DFT results

CGe3 (space group P-4m2) by LAK → D(E) averaged from about 0.2 eV below to about 0.2 eV above EF 0.044 states/eV per atom